formula	space group	case	functional	density of states within about 0.4 eV of the Fermi level [states/eV per atom]
VNi5In	#123	-	OFR2	0.719
Ba2Pd6SnSb	C2/m	neutral Pd vacancy (site 1 of 2), 30-atom cell	PBEsol	0.448